Simulation summary

## Mg5Sb (1 0 0) (No. 65), 4.4 Å thick
BEEF-vdW results
work function: 4.0 eV

## L12 uranium trialuminide (1 1 1), 12.2 Å thick
GGA-PBEsol results
remark: not the ground state; doubtful
work function: 3.7 eV

## Ag2BaGaSn (1 0 0) (No. 129), 11.8 Å thick
r²SCAN results
work function: 3.6 eV

## Mo2V (0 0 1) (No. 139), 18.4 Å thick
GGA-PBEsol results
work function: 4.1 eV

## Pd4Sc5Zn (1 1 0) (No. 123), 9.2 Å thick
r²SCAN results
work function: 3.6 eV

## Hf6In2N (0001) (No. 164), 15.3 Å thick
r²SCAN results
work function: 4.3 eV

## Ca2VIr3 (P63/mmc), (10-10) surface, 14.2 Å film
vdW-DF-cx results
work function: 2.3 eV

## Au5Ag6Cu (Immm), (001) surface, 12.0 Å film
HSE results
work function: 4.5 eV